DFT results

1. MoNbN2 [Pmc21, #26]: r2SCAN+D3(BJ)+SOC energy of formation -0.9 eV per atom